First-principles data

Compound & System & Functional & Remark & Zinc 2p3/2 core-electron binding energy shift (ΔCEBE) from the same level in the substrate [eV] \\
\hline
hydroxylated wurtzite ZnO(0001) with a bridging OH density of 5.6 × 10¹⁴ cm⁻² & surface Zn atom (bonded to 5 O; 1.1 Å below the adsorbate-free surface's top heavy atom) beside intact adsorbed N2H4, coverage = 0.92/nm2 & PBEsol ΔSCF on r²SCAN+rVV10 geometries & the slab has an unscreened polarization field; the slab's own field lowers the top's lines by roughly 0.2 eV against the substrate's; a bond of the surface opens & 0.08 \\